Calculated properties

When cubic RhSi₂ (rhodium silicide) (space group No. 225) is calculated with DFT-PBEsol, the electronic density of states near the Fermi level (within about 0.4 eV) is 0.328 states/eV per atom and the frequency of the highest optical mode at Γ in the computed cell is 344.3 cm⁻¹.